Calculated properties

- CdSnO2 (P4/nmm): rev-vdW-DF2 formation energy -1.1 eV/atom
- In3GaTe2S2 (P3m1), +1.5% biaxial strain in the (0001) plane, other dimensions held: r2SCAN hole mass (harmonic mean over directions) 0.328 m_e
- Mg3ZnO4 (Pm-3m), +2.25% shear, axes [001] and [110]: revPBE+U+D4 mean electronic relative permittivity 3.660, long-wavelength refractive index (mean over directions) 1.913
- MoSiC2 (P63mc), -1% uniaxial strain along [0001]: PET-OMat-S (machine-learned potential) energy relative to the unstrained cell 1.208 meV/atom, uniaxial stress, positive in tension -3.149 GPa
- Cr3Hf2ZrN6 (Amm2), +3% shear, axes [010] and [100]: PBEsol mean distance to the nearest neighbour 2.080 Å, shortest distance from Cr to its first shell of neighbours 1.972 Å, longest distance from Cr to its first shell of neighbours 2.221 Å
- PtMnO2 (P4/mmm): WC net magnetic moment 0.0 μB/atom
- hcp magnesium metal (P6_3/mmc), (0001) in-plane biaxial strain of -1%: PBE density of states within about 0.2 eV of the Fermi level 0.405 states/eV per atom, mean Fermi velocity 10.07 10⁵ m/s, energy relative to the unstrained cell 1.248 meV/atom, mean in-plane stress, positive in tension -0.866 GPa
- alpha-BFO, +2% [0001] uniaxial strain: rSCAN (remark: not the ground state) calculated band gap 0.8 eV
- Al5P4As (Cm): PET-OMAD-S (machine-learned potential) lowest optical phonon at the zone centre (negative if imaginary) 89.00 cm⁻¹
- Ba2TiSnO6 (P4/mmm), (001) in-plane biaxial strain of +2.4%: PBEsol energy relative to the unstrained cell 14.14 meV/atom, mean in-plane stress, positive in tension 6.995 GPa
- Cs4EuMg3F12 (R-3m): PBE+U lattice constant a 6.427 Å, lattice constant c 30.99 Å
- ReO3-type tungstic oxide, +3% biaxial (001) strain at constant perpendicular cell length: PBEsol mean distance to the nearest neighbour 1.933 Å, shortest distance from O to its first shell of neighbours 1.904 Å, longest distance from O to its first shell of neighbours 1.961 Å
- Sr2ZrHfO6 (Amm2): PBE calculated band gap 3.6 eV
- SrAl2HfO6 (I-42m): r2SCAN hole mass (harmonic mean over directions) 1.013 m_e
- GeSi2 (P3m1), on the lattice of SnSi2: PBEsol calculated smallest direct gap 0.423 eV
- Fe3Co2Ni (P-3m1): PBEsol density of states within about 0.2 eV of the Fermi level 1.219 states/eV per atom, spin polarisation near the Fermi level -74.78 %, largest spin moment on one atom 2.687 μB